[r2SCAN+U] RaU(PO4)2 (C2/c, no. 15): saturation magnetization = 0.14 T
[r2SCAN+rVV10] Cs12O3Cl5 (P-62m): saturation magnetization = 0.012 T, spin polarization at the Fermi level = 53 %
[r²SCAN] SrScSn (P4/nmm, no. 129): saturation magnetization = 0.12 T, spin polarization at the Fermi level = 100 %
[r²SCAN] Y7Pd2Te2 (Imm2): saturation magnetization = 0.037 T, spin polarization at the Fermi level = 13 %
[r²SCAN] Ba2AmB6O12 (R-3, no. 148): saturation magnetization = 0.29 T
[r²SCAN] Sc4Sn (Imma, no. 74): saturation magnetization = 0.32 T, spin polarization at the Fermi level = 26 %
[r2SCAN+rVV10] (NH4)2CuCl4·2H2O (P4_2/mnm, no. 136): saturation magnetization = 0.054 T
[r²SCAN] Cr2CoIr9 (P4/mmm): saturation magnetization = 0.014 T, spin polarization at the Fermi level = 24 %
[r²SCAN] K2ReF6 (P42/mnm): saturation magnetization = 0.21 T
[r²SCAN] ScZrCo2 (P4/mmm, no. 123): saturation magnetization = 0.22 T, spin polarization at the Fermi level = 55 %
[r²SCAN] Rb2YbNb2O7 (I4/mmm, no. 139): saturation magnetization = 0.018 T, spin polarization at the Fermi level = -88 %
[r²SCAN] NbFe4Co (F-43m, no. 216): saturation magnetization = 1.53 T, spin polarization at the Fermi level = -61 %